Simulation summary

## a-Si3N4 with 4.3 NH2/nm² and 4.3 NH/nm², reaction [C4H10N]H* + RuO4 → [C4H10N]ORuO2(OH)* at a full inhibitor layer of butylamine (bound by BuNH2 → C4H11N*; 1.7 per nm²), 1.16 nm² surface unit cell
rev-vdW-DF2//r2SCAN+rVV10 results
remark: not checked against measurements; its edge-sharing tetrahedra may be unusually reactive; its electronic state is in doubt; one patch of a glass that a learned potential made; the adsorbed precursor is ionized, so this holds only at about one per cell; the slab has a lower form
activation barrier (from the adsorbed state): 0.97 eV

## low-cristobalite SiO2(101) with 4.9 single silanol groups per square nanometre, reaction O-Hf(MeCp)2(OMe)* + H2S → O-Hf(MeCp)2(SH)* + MeOH (co-reactant's ligand exchange; following O-H* + Hf(MeCp)2Me(OMe) → O-Hf(MeCp)2(OMe)* + CH4; the grafted Hf is bonded to one O of the surface), surface cell area 1.63 nm²
rev-vdW-DF2//r2SCAN+rVV10 results
remark: r2SCAN+rVV10 missed its lab check on barriers; a higher saddle may lie on the way
activation barrier (from the adsorbed state): 1.06 eV
transition-state energy (relative to the separated reactants): 0.64 eV
reverse barrier (from the adsorbed products): 1.01 eV
overall barrier (largest rise from any state to a later one, desorption included): 1.06 eV

## Al(111) with 0.9 Br per nm² on its terrace, etch step *Al + *Br → AlBr(g) (the Al is an adatom, and takes Br from the terrace), 1.10 nm² cell
rev-vdW-DF2//r2SCAN+rVV10 results
remark: not checked against measurements; the saddle may be that of another motion
activation barrier (from the start of the path): 0.01 eV
reverse barrier (from the adsorbed products): 0.15 eV
overall barrier (largest rise from any state to a later one, desorption included): 1.24 eV

## silicon oxycarbide (amorphous, 9 at% C, 0 at% H, model formula Si42C10O64), reaction Si-C + NH3 → Si-NH2 + H-C of one molecule with one Si-C bond, at a 1.89 Å scissile bond chosen as representative, where the attacked silicon has 2 O and 2 C ligands and the leaving carbon binds 4 Si, its other bonds at 84°, 103° and 112° to this one
r2SCAN on r2SCAN+rVV10 geometries results
remark: barely checked against measurements; the glass is a bond-switching model; other bonds change too; probably about 0.2 eV too low, to judge by coupled cluster on molecules; includes the molecule's move from another atom, where it may react more easily
activation barrier (from the molecule's lowest state beside the bond): 3.04 eV

## clean (110) surface of NiAl, etch step CH3F(g) → CH3 (on 1 Al and 2 Ni) + F (on 1 Al) (CH3F breaking its C-F bond), surface unit cell of 0.92 nm²
RPBE//r2SCAN+rVV10 results
remark: not checked against measurements
activation barrier (from the adsorbed state): 0.75 eV
transition-state energy (relative to the separated reactants): 0.90 eV
reverse barrier: 1.65 eV
overall barrier (largest rise from any state to a later one): 0.90 eV

## H-terminated Si(001)-(2×1) under +1.5% biaxial strain, reaction GeH4(g) + H* → GeH3* + H2(g) (exchange with a surface group; the molecule's Ge atom gives one of its own H atoms to the leaving group, and takes the surface's) at a surface Si atom, surface cell area 2.44 nm²
ωB97M-V//r2SCAN+rVV10 with a CCSD(T) cluster correction results
remark: not checked against measurements; a lower path may exist
activation barrier (from the adsorbed state): 2.31 eV
transition-state energy (relative to the separated reactants): 2.04 eV
reverse barrier (from the adsorbed products): 2.38 eV
overall barrier (largest rise from any state to a later one, desorption included): 2.31 eV

## TiN(111) covered by a complete O layer continuing the N sublattice, with H on one third of the O atoms, reaction O-H* + MoOCl4 → O-MoCl4(OH)*, 0.93 nm² surface unit cell
RPBE//r2SCAN+rVV10 results
remark: r2SCAN+rVV10 missed its lab check on barriers; includes a rearrangement of the surface
activation barrier (from the adsorbed state): 0.48 eV

## NiCl2(10-14), ligand transfer Cl* + CF3COOH → CF3COO* + HCl, which hands CF3COO to a top Ni atom (originally bonded to 5 Cl), surface unit cell of 1.44 nm²
ωB97M-V//r2SCAN+rVV10 results
remark: r2SCAN+rVV10 missed its lab check on barriers; a lower path may exist
activation barrier (from the adsorbed state): 0.97 eV
transition-state energy (relative to the separated reactants): 0.04 eV
reverse barrier (from the adsorbed products): 0.10 eV
overall barrier (largest rise from any state to a later one, desorption included): 1.43 eV

## bare (0001) face of ruthenium, reaction NiCp2 → Ni(C5H5)* + C5H5* (NiCp2 = bis(cyclopentadienyl)nickel), 1.01 nm² surface unit cell
optB88-vdW//r2SCAN+rVV10 results
remark: r2SCAN+rVV10 missed its lab check on barriers; a higher saddle may lie on the way; crowded by its periodic images; the adsorbed molecule has a nearly broken bond
activation barrier (from the adsorbed state): 0.25 eV

## otherwise H-covered diamond(111), reaction C2H4(g) → C2H4* (addition to dangling bonds; one C atom bonds to the bare site) at a bare C atom, a neighbouring C bears H, 0.88 nm² cell
r2SCAN+rVV10 results
remark: this method missed its lab check on barriers; a barrierless path may exist
activation barrier (from the adsorbed state): 0.24 eV
transition-state energy (relative to the separated reactants): 0.05 eV
reverse barrier: 0.67 eV
overall barrier (largest rise from any state to a later one): 0.24 eV

## otherwise H-passivated Si(110) surface, reaction SiHCl3(g) → SiHCl2* + Cl* (dissociative adsorption; SiHCl2 goes to the Ge atom and Cl to the Si atom) at two bonded surface atoms (bare Si and bare Ge), surface cell area 1.25 nm²
HSE06-D3(BJ)//r2SCAN+rVV10 with a CCSD(T) cluster correction results
remark: r2SCAN+rVV10 missed its lab check on barriers
activation barrier (from the adsorbed state): 0.37 eV
transition-state energy (relative to the separated reactants): -0.07 eV
reverse barrier: 2.18 eV
overall barrier (largest rise from any state to a later one): 0.37 eV

## Cl-covered Si(001)-2×1, strained by −1.5% in its plane, reaction Sn (second layer) + Si (top layer) → Sn (top layer) + Si (second layer) (direct exchange between the top two layers; the two bonded atoms swap places directly, with no adatom or vacancy to help), 2.29 nm² cell
r2SCAN+rVV10 results
remark: not checked against measurements
activation barrier: 2.80 eV
reverse barrier: 2.85 eV
overall barrier (largest rise from any state to a later one): 2.80 eV